Q: What does PBEsol give for TiNbCo₄ in Pmma?
A: The net magnetic moment μ is 0.15 μ_B/atom.

Task: estimate the MS1 result for YFeB in P4/nmm (+3% biaxial strain in the (001) plane, other dimensions held) (remark: doubtful: it relaxed to a cell whose proportions differ from the given one's by over 8%).
Answer: net magnetic moment μ 0.52 μ_B/atom